RPBE-D3//r2SCAN+rVV10 predicts that HCl adsorbed on the β-Si₃N₄(0001) surface bearing 6.0 F and 6.0 NH groups per nm² (coverage 0.67 per nm², intact) (remark: not checked against measurements) has an adsorption energy (negative if bound) of -0.23 eV.
rev-vdW-DF2//r2SCAN+rVV10 gives C₂H₂/Si(100)-(2×1)-Cl (one Cl bonded to each dimer atom) (coverage 0.85 per nm², intact) (remark: not checked against measurements; at best metastable, as a reacted form is lower in r2SCAN+rVV10) an adsorption energy (negative if bound) of -0.13 eV.
RPBE-D3//r2SCAN+rVV10 gives AlMe3 adsorbed on bare anatase TiO2(101) (coverage 0.86 per nm², intact) (remark: not checked against measurements; counts from the monomer, though the vapour can be largely dimers) an adsorption energy (negative if bound) of -1.37 eV.
RPBE//rev-vdW-DF2 predicts that AlH₂(CH₃) adsorbate on Al₃Ti(110), Al-terminated (remark: the same calculation in rev-vdW-DF2 missed its lab check) has an adsorption energy (negative if bound) of -1.49 eV and a formation energy (against Al(s), CH4(g) and H2(g)) of 0.05 eV.
r2SCAN+rVV10 gives CH4 adsorbed on bare In0.5Ga0.5As(110) (coverage 0.69 per nm², intact) (remark: this method missed its lab check; the alloy is an ordered stand-in) an adsorption energy (negative if bound) of -0.22 eV.
vdW-DF2 gives Cl atom adsorbed on the clean Au(111) surface (coverage 0.86 per nm²) (remark: the same calculation in r2SCAN+rVV10 missed its lab check; the real surface's reconstruction is left out) an adsorption energy (negative if bound) of -2.38 eV and an adsorption energy (against half a free Cl2 molecule) of -1.24 eV.
rev-vdW-DF2 gives the CH₃NNH adsorbate on Pt(111) (remark: this method missed its lab check) an adsorption energy (negative if bound) of -1.68 eV and a formation energy (against CH4(g), NH3(g) and H2(g)) of 2.09 eV.
RPBE-D3//r2SCAN+rVV10 gives Si₂H₆ adsorption on hydroxylated hexagonal La₂O₃(0001), OH coverage 10.0 nm⁻² (coverage 0.83 per nm², intact) (remark: not checked against measurements; one of several forms of this termination; the surface is metastable, as it has a lower form) an adsorption energy (negative if bound) of -0.47 eV.
r2SCAN+rVV10//rev-vdW-DF2 gives SiH₃Cl adsorbate on NiSi₂(111), Si-terminated (remark: the same calculation in rev-vdW-DF2 missed its lab check) an adsorption energy (negative if bound) of -0.30 eV and a formation energy (against SiH4(g), HCl(g) and H2(g)) of -1.09 eV.
r2SCAN+rVV10 gives ClF on hydroxylated α-Al₂O₃(0001) with 15.3 bridging OH per nm² (coverage 0.73 per nm², intact) (remark: not checked against measurements) an adsorption energy (negative if bound) of -0.97 eV.
ωB97M-V//r2SCAN+rVV10 gives Ru(EtCp)2 adsorbed on 4H-SiC(0001), with one H on each top Si atom (coverage 1.02 per nm², intact) (remark: not checked against measurements) an adsorption energy (negative if bound) of -0.75 eV.
HSE06-D3//r2SCAN+rVV10 gives CO₂ adsorbed on hydroxylated rutile SnO₂(110), with 4.7 terminal OH and 4.7 bridging OH per nm² (coverage 0.78 per nm², intact) (remark: not checked against measurements; depends on the slab's thickness) an adsorption energy (negative if bound) of -0.30 eV.